- NbNi4Rh in F-43m: DFT-r2SCAN CIE L* 84, a* (CIELAB colour) 1, CIELAB b* 0.00, CIE 1976 a,b chroma 1
- Ti4ZnC2As in P-6m2: DFT-r2SCAN CIE L* 73, a* (CIELAB colour) 0.00, CIELAB b* 1, CIE 1976 a,b chroma 1
- Sc2IrSi3 in Cm: DFT-r2SCAN CIE L* 78, a* (CIELAB colour) 3, CIELAB b* 2, CIE 1976 a,b chroma 4
- Mo4Rh3Ir2 in C2/m: DFT-r2SCAN CIE L* 86, a* (CIELAB colour) 0.00, CIELAB b* 1, CIE 1976 a,b chroma 1